First-principles data

DFT (r2SCAN) gives CaPd6Al12 [R-3m] a mean Bader charge on calcium atoms of 1.39 e, a mean Bader charge on palladium atoms of -2.88 e and a mean Bader charge on aluminum atoms of 1.32 e.
DFT (r2SCAN) gives ScVO4 [P2/c] an electron effective mass m* of 4.10 mₑ.